Calculated properties

In2GaAlN4 (space group #156), +0.5% equibiaxial strain in (0001)
functional: LDA
hole eff. mass (directional harmonic avg.): 0.290 m₀

TiMoN (space group I-4m2), +1.6% biaxial strain in the (001) plane, other dimensions held
functional: LDA
DOS within ~0.2 eV of EF: 0.589 states/eV per atom

9R-barium germanate (space group #166)
functional: HSE06@PBE
calculated electronic band gap: 3.67 eV

WSiC2 (space group P3m1)
functional: MS2
remark: doubtful: it includes the strain energy of another functional's geometry
ΔHf: 0.33 eV atom⁻¹

Sr2ZrRuO6 (space group #53)
functional: optB86b-vdW
DOS within ~0.4 eV of EF: 0.292 states/eV per atom
spin polarisation in the vicinity of the Fermi level: -45.57 %
largest on-site spin moment: 1.388 Bohr magnetons

Mo3IrCuAl3 (space group #156), -2% equibiaxial strain in (0001)
functional: PET-MAD-S 1.6 (machine-learned potential)
atomic volume: 15.2 A^3/atom

GeSiO4 (space group #65), lattice fixed to that of SnSiO4
functional: WC
calculated lowest direct bandgap: 1.083 eV

delta-TaN (space group Fm-3m)
functional: PBE
remark: doubtful
DOS within ~0.2 eV of EF: 0.368 states/eV per atom

Zr3Mn3Sn2 (space group #187)
functional: MACE-MPA-0 (machine-learned potential)
B0: 65 GPa

TaHfC (space group #156)
functional: r2SCAN
atomic volume: 14.9 A^3/atom

CoCuAl (space group #156)
functional: PBEsol
DOS within ~0.2 eV of EF: 0.872 states/eV per atom
average Fermi velocity: 2.539 10⁵ m/s
spin polarisation in the vicinity of the Fermi level: -52.73 %

aluminum diboride (space group #191)
functional: PBEsol
DOS within ~0.2 eV of EF: 0.124 states/eV per atom

RuCo2Cu (space group #44), -4.5% uniaxial deformation along [010]
functional: PBEsol
remark: doubtful
strain energy: 24.78 meV atom⁻¹

LiGaSiO4 (space group #12), pressurized to 4 GPa
functional: PBEsol
me*: 0.42 m₀

IrCo2 (space group P3m1), +0.5% uniaxial strain along [1-100]
functional: PBE
calculated electronic band gap: 0.00 eV

LiBa3N (space group #194)
functional: r2SCAN
DOS within ~0.2 eV of EF: 0.722 states/eV per atom